When an O atom (neighbours Ga at 1.79 Å (which has 4 O), In at 2.02 Å (5 O), In at 2.12 Å (6 O)) in amorphous In-Ga oxide (In:Ga = 1:2) (defect-free, quenched sample 3, 1 eV broadening, energy scale calibrated to ZnO's measured peak) is calculated with r2SCAN with half a core hole (remark: such values missed their lab check; a learned potential made the glass), the X-ray absorption onset E_onset at the O K edge (0.25 Mb criterion) is 532.22 eV, the centre of gravity of the oxygen K-edge X-ray absorption spectrum over 528–548 eV is 539.08 eV, the O K-edge XANES peak energy (peak 1 of 3) is 534.1 eV, the O K-edge NEXAFS peak energy (2nd peak out of 3) is 535.9 eV and the position of the 3rd of 3 oxygen K-edge X-ray absorption peaks is 539.5 eV.
When an O atom (neighbours In at 2.04 Å (which has 5 O), In at 2.15 Å (6 O), In at 2.31 Å (6 O)) in amorphous In-Ga mixed oxide with a molar In-to-Ga ratio of 2:1 (quenched, defect-free, sample ID 3, 1 eV broadening applied, energy calibrant: measured ZnO peak) is calculated with r2SCAN with a full core hole (remark: such values missed their lab check; a learned potential made the glass), the X-ray absorption onset E_onset at the O K edge (0.25 Mb criterion) is 530.89 eV, the centre of gravity of the oxygen K-edge X-ray absorption spectrum over 528–548 eV is 538.21 eV, the O K-edge XANES peak energy (peak 1 of 3) is 532.9 eV, the O K-edge NEXAFS peak energy (2nd peak out of 3) is 536.5 eV and the position of the 3rd of 3 oxygen K-edge X-ray absorption peaks is 539.3 eV.
We ran LAK with a full core hole on r2SCAN geometries on an O atom (neighbours Zn at 1.97 Å (which has 4 O), Zn at 2.03 Å (4 O), In at 2.08 Å (5 O), In at 2.15 Å (5 O)) in amorphous mixed oxide of indium, gallium and zinc in the atomic proportions 1:1:2 (quenched, defect-free, sample ID 8, 1 eV broadening applied, energy calibrant: measured ZnO peak) (remark: such values missed their lab check; a learned potential made the glass) and found that its X-ray absorption onset E_onset at the O K edge (0.25 Mb criterion) is 531.61 eV, its centre of gravity of the oxygen K-edge X-ray absorption spectrum over 528–548 eV is 538.54 eV, its O K-edge XANES peak energy (peak 1 of 3) is 534.4 eV, its O K-edge NEXAFS peak energy (2nd peak out of 3) is 538.5 eV and its position of the 3rd of 3 oxygen K-edge X-ray absorption peaks is 543.0 eV.
When an O atom (neighbours Ga at 1.88 Å (which has 5 O), Ga at 1.89 Å (4 O), Ga at 1.95 Å (4 O); 2.91 Å from the defect) at an O vacancy (charge 0; the missing O was bonded to 3 Ga; nearest metals Ga at 2.1 Å, Ga at 2.1 Å, Ga at 2.3 Å, Ga at 3.0 Å and Ga at 3.2 Å) in a-Ga2O3 (1 eV broadening, energies calibrated against the measured ZnO peak) is calculated with r2SCAN with half a core hole (remark: such values missed their lab check; a learned potential made the glass), the X-ray absorption onset E_onset at the O K edge (0.25 Mb criterion) is 533.25 eV, the centre of gravity of the oxygen K-edge X-ray absorption spectrum over 528–548 eV is 538.98 eV, the O K-edge XANES peak energy (peak 1 of 2) is 536.3 eV and the O K-edge NEXAFS peak energy (2nd peak out of 2) is 542.8 eV.